DFT results

## CH3NC(CH3)NCH2 elimination step Cu(CH3NC(CH3)NCH2)* ⟶ Cu* + CH3NC(CH3)NCH2* on an η2-CuAl(001) slab with mixed Al/Cu termination (lattice axes b < c < a)
rev-vdW-DF2 results
breaking Cu-N bond distance at the TS: 2.89 angstrom
ν‡ (magnitude of the imaginary frequency, fixed slab): 49 cm-1
net QTAIM charge on the adsorbate in the transition state: -1.95 e
zero-point vibrational energy correction to the forward reaction barrier: -0.02 eV